Calculations on MgAg2Se4 in I41/a with PET-OMAD-S (machine-learned potential) yield a shear modulus (Hill average) of 14.86 GPa, a Young's modulus (Hill average) of 40.63 GPa, an elastic constant C11 of 64.64 GPa, an elastic constant C12 of 29.98 GPa, an elastic constant C13 of 50.30 GPa and an elastic constant C33 of 104.0 GPa. With DFT-PBEsol, we obtain for Hg2BeSSe2 in P3m1 a shear modulus (Hill average) of 15.30 GPa, a Young's modulus (Hill average) of 42.10 GPa, an elastic constant C11 of 64.27 GPa, an elastic constant C12 of 44.53 GPa, an elastic constant C13 of 45.74 GPa and an elastic constant C33 of 137.2 GPa. Calculations on ScIn2Al in I-4m2 with SevenNet-0 (machine-learned potential) yield a shear modulus (Hill average) of 12.46 GPa, a Young's modulus (Hill average) of 35.24 GPa, an elastic constant C11 of 80.85 GPa, an elastic constant C12 of 74.02 GPa, an elastic constant C13 of 52.94 GPa and an elastic constant C33 of 93.65 GPa. Calculations on AgAuZnSiTe4 in I-4 with DFT-PBEsol yield a shear modulus (Hill average) of 17.27 GPa, a Young's modulus (Hill average) of 46.77 GPa, a highest zone-centre vibration of the computed cell of 330.1 cm⁻¹, an energy of mixing from Au2ZnSiTe4 and Ag2ZnSiTe4 in the I-42m structure of 1.064 meV/atom, a Poisson's ratio (Hill average) of 0.354 and a longitudinal speed of sound in a polycrystal of 3.420 km/s. With PET-OMat-S+D3(BJ) (machine-learned potential), we obtain for K2TiH6 in P-62m a shear modulus (Hill average) of 37.03 GPa, a Young's modulus (Hill average) of 85.82 GPa, an elastic constant C11 of 89.90 GPa, an elastic constant C12 of 17.25 GPa, an elastic constant C13 of 10.89 GPa and an elastic constant C33 of 121.6 GPa. With PET-OMat-S (machine-learned potential), we obtain for HfAu2Al in P63/mmc a shear modulus (Hill average) of 48.88 GPa, a Young's modulus (Hill average) of 131.1 GPa, an elastic constant C11 of 197.8 GPa, an elastic constant C12 of 117.5 GPa, an elastic constant C13 of 94.61 GPa and an elastic constant C33 of 229.7 GPa. With PET-OMAD-S (machine-learned potential), we obtain for RbBeP in P63/mmc a shear modulus (Hill average) of 35.19 GPa, a Young's modulus (Hill average) of 82.61 GPa, an elastic constant C11 of 120.3 GPa, an elastic constant C12 of 17.37 GPa, an elastic constant C13 of 9.72 GPa and an elastic constant C33 of 76.22 GPa. Calculations on BaSrRhNiO6 in F-43m with DFT-HSE06 yield a shear modulus (Hill average) of 69.08 GPa, a Young's modulus (Hill average) of 178.5 GPa, an elastic constant C11 of 212.9 GPa, an elastic constant C12 of 108.2 GPa, an elastic constant C44 of 83.20 GPa and a largest spin moment on one atom of 1.781 μB. Calculations on RbLiBr2 in Immm with DFT-PBEsol yield a shear modulus (Hill average) of 5.51 GPa, a Young's modulus (Hill average) of 14.90 GPa, a Poisson's ratio (Hill average) of 0.352, a longitudinal speed of sound in a polycrystal of 2.652 km/s and a transverse speed of sound in a polycrystal of 1.268 km/s. With rVV10, we obtain for GeSnS2Se2 in Cm a shear modulus (Hill average) of 18.23 GPa, a Young's modulus (Hill average) of 47.03 GPa and a Poisson's ratio (Hill average) of 0.290. With SevenNet-0 (machine-learned potential), we obtain for Cd4In6O12Te in I-43m a shear modulus (Hill average) of 15.01 GPa, a Young's modulus (Hill average) of 42.01 GPa, an elastic constant C11 of 85.28 GPa, an elastic constant C12 of 61.95 GPa, an elastic constant C44 of 17.76 GPa and a highest zone-centre vibration of the computed cell of 581.9 cm⁻¹. With MACE-MPA-0 (machine-learned potential), we obtain for Cd6STe5 in P-3m1 a shear modulus (Hill average) of 16.66 GPa, a Young's modulus (Hill average) of 44.49 GPa, an elastic constant C11 of 65.05 GPa, an elastic constant C12 of 36.13 GPa, an elastic constant C13 of 33.81 GPa and an elastic constant C33 of 68.20 GPa.